{"compound": "free-standing HfO2 slab (parent phase: polar orthorhombic Pca21, orientation: (001), cation layers: 8)", "system": "Ps along c, 1 × (F⁻ adsorbed on the + face, F replacing O on the − face) per cell of area 26 Å²", "method": "r2SCAN+rVV10", "remark": "not checked against measurements", "average bond length of 2-fold coordinated F at the positive polar surface [Å]": 2.24, "average Bader charge of F_2c on the P+ surface [e]": -0.78, "average bond length of 2-fold coordinated O at the positive polar surface [Å]": 2.01, "average Bader charge of O_2c on the P+ surface [e]": -1.29, "average bond length of 3-fold coordinated O at the positive polar surface [Å]": 2.16, "average Bader charge of O_3c on the P+ surface [e]": -1.25}
{"compound": "free-standing (110) slab of tetragonal (P42/nmc) ZrO2 with 6 cation layers", "system": "hkl in the 3.6 × 3.6 × 5.2 Å cell setting, 1 HF/26 Å² adsorbed on each face", "method": "r2SCAN+rVV10", "remark": "not checked against measurements; it may have no barrier to the lower form; only metastable", "⟨dM–F⟩ for surface μ_2-F [Å]": 2.13, "average Bader charge of surface F_2c [e]": -0.76, "⟨dM–O⟩ for surface μ_2-O [Å]": 2.00, "average Bader charge of surface O_2c [e]": -1.22, "⟨dM–O⟩ for surface μ_3-O [Å]": 2.18, "average Bader charge of surface O_3c [e]": -1.36}
{"compound": "a free-standing (011) film of 8 cation layers cut from polar orthorhombic (Pca21) Hf0.5Zr0.5O2", "system": "polar axis c, Hf and Zr in alternate planes, with 2 × (F⁻ added on the positive face and O replaced by F on the negative face) per 37 Å² cell, faces named by its polarization as cut", "method": "r2SCAN+rVV10", "remark": "not checked against measurements; the film left that phase as it relaxed, and what it became depends on the search", "⟨M–F⟩ bond length of 2-coordinated F at the negative polar (P⁻) termination [Å]": 2.21, "avg. F Bader charge (bound to 2 cations, negative polar face) [e]": -0.78, "⟨M–O⟩ bond length of 3-coordinated O at the negative polar (P⁻) termination [Å]": 2.11, "avg. O Bader charge (bound to 3 cations, negative polar face) [e]": -1.29}